rutile GeO$_2$ (initial structure: rutile) was studied in DFT (PBEsol), where its calculated direct band gap equals 0.945 eV. As measured, GeO2 (P42/mnm) has a band gap of 4.68 eV (rutile).
Within DFT-LDA, a two-dimensional (2D) nanosheet of TaRhS$_4$ is found to have a calculated direct band gap of 0.318 eV.